DFT results

* Ag5NiSn2 (space group Pmm2), +2% [100] uniaxial strain: LAK mean density of states in a window of roughly ±0.2 eV centred on EF 0.342 states/eV per atom